Within HSE06, orthorhombic Sr<sub>3</sub>Hf<sub>2</sub>O<sub>7</sub> [Cmcm] is found to have a calculated band gap of 5.57 eV. trigonal Rb<sub>3</sub>NaCr<sub>2</sub>O<sub>8</sub> [P-3m1] was studied in HSE06, where its calculated least direct gap equals 4.54 eV. Within r²SCAN, zincblende MnS is found to have a depth of absorption at 30.4 nm by TDDFT of 71.4 nm, a depth of absorption at 58.4 nm by TDDFT of 16.4 nm, a reflectance at 30.4 nm by TDDFT of 0.13 % and a reflectance at 58.4 nm by TDDFT of 7.6 %. a (01-15)-oriented rhombohedral La<sub>2</sub>CoGaO<sub>6</sub> surface [R-3] (non-spin-polarized) was studied in r2SCAN+U, where its surface energy equals 1.64 J/m². Within r²SCAN, tetragonal Pd<sub>5</sub>B<sub>3</sub> [I4/mcm] is found to have a spin polarisation of the current, negative for the minority spin of 0.00 %, a lowest plasma frequency of any direction of 3.21 eV, a highest plasma frequency of any direction of 3.54 eV, a resistivity times mean free path of 16.4 10⁻¹⁶ Ω m², a resistivity times mean free path, along the best axis of 15.6 10⁻¹⁶ Ω m² and a resistivity times mean free path, along the worst axis of 18.3 10⁻¹⁶ Ω m². CaBi4O9 [P2/c] was studied in r²SCAN, where its bulk modulus equals 82 GPa. Within an optimally tuned hybrid (PBE-based), cubic LiBC<sub>4</sub>N<sub>4</sub> [P-43m] is found to have a calculated excess of the least direct gap over the band gap, by the optimally tuned hybrid of 0.12 eV, a tuned share of exact exchange at short range of 48.0 % and a spread of the Wannier function that it's tuned on of 1.40 Å². Within r²SCAN, monoclinic In<sub>3</sub>PTe<sub>3</sub> [Cc] is found to have a calculated least direct gap of 0.30 eV.